* BaSrCa2Sb2O [I4mm], -2.4% biaxial strain parallel to (001): WC calculated bandgap 0.52 eV
* Rb2Li2HfSe4 [C222]: DFT-PBEsol volume per atom 28.9 A^3/atom
* PtGe4S2Se3 [R3m]: DFT-PBEsol min. optical phonon freq. at Γ (imag. as negative) 29.38 cm^-1
* Zr2WSi6 [C222]: PET-OMat-S (machine-learned potential) min. optical phonon freq. at Γ (imag. as negative) 124.4 cm^-1
* Ga6P4AsSb [P3m1]: DFT-HSE06 calculated bandgap 0.31 eV
* Cs2PdSe2 [Immm]: DFT-PBEsol m_h* (harmonic average over directions) 1.010 m_e, polycrystalline shear modulus in the Voigt-Reuss-Hill approximation 10.93 GPa, Hill-averaged Young's modulus 29.12 GPa, Hill-averaged Poisson ratio 0.332, polycrystalline longitudinal sound velocity 2.770 km/s
* Ti3Zr [Cmmm]: BLYP mean density of states in a window of roughly ±0.2 eV centred on E_F 1.867 states/eV per atom, average band velocity magnitude at E_F 3.179 10⁵ m/s
* LaRuZn [P-6m2]: DFT-PBEsol E_form -0.10 eV per atom